Crystal & Space group & System & Theory & Remark & Semilocal ionisation energy [eV] & Semilocal electron affinity [eV] \\
\hline
hexagonal RbLaO2 & P63/mmc & (0001) slab & r2SCAN+rVV10 & - & 1.74 & -2.21 \\
tetragonal Pb3O2(OH)2·H2O & P42/nmc & (101) slab, against: GaAs & r2SCAN+rVV10 & - & 5.26 & 1.95 \\
orthorhombic NaPtAsS2 & Pca21 & (010) slab, against: InP & r2SCAN+rVV10 & - & 6.19 & 4.49 \\
triclinic GaAlAs2O8 & P-1 & (010) slab & r2SCAN+rVV10 & - & 9.18 & 6.19 \\
orthorhombic LaHfTaO6 & Pna21 & (210) slab, against: SiC & r²SCAN & about 0.6 eV more on a face of like energy & 6.42 & 1.80 \\
SnTeO4F2 & P-421m & (001) surface, against: GaN & r2SCAN+rVV10 & - & 9.44 & 7.22 \\
SiC3 & I-42d & (102) surface & r2SCAN+rVV10 & a learned potential puts a cut that couldn't be used 0.67 J/m² lower & 5.96 & 4.32 \\
monoclinic KNa2BiO4 & P2/c & (10-1) slab & r2SCAN+rVV10 & - & 5.13 & 3.32 \\
tetragonal Mg3CdS4 & I4/mmm & (001) slab, against: water & r2SCAN+rVV10 & - & 5.07 & 3.61 \\
tetragonal Cs2HfI4Cl2 & I4/mmm & (101) slab, against: water & r2SCAN+rVV10 & about 0.3 eV more on a face of like energy; the crystal distorts in a learned potential & 5.75 & 3.30 \\
trigonal CsTl3Mo2O8 & P-3m1 & (0001) slab, against: GaAs & r2SCAN+rVV10 & the crystal distorts in a learned potential & 5.70 & 2.32 \\
triclinic Tl3In(SO4)4F4 & P-1 & (110) slab, atoms: as cut & r2SCAN+rVV10 & - & 10.22 & 7.49 \\
orthorhombic MgCO3 & Pnma & (001) slab & r2SCAN+rVV10 & - & 7.79 & 2.63 \\
monoclinic Gd2MgZrO6 & P21/c & (11-2) slab, against: GaAs & r²SCAN & - & 6.94 & 2.12 \\
trigonal GaAl2Se2S2 & P-3m1 & (0001) slab & r2SCAN+rVV10 & - & 7.47 & 5.63 \\
monoclinic Cd3(SH)S2Cl & C2/c & (001) slab & r²SCAN & about 1.0 eV less on a face of like energy & 7.33 & 5.15 \\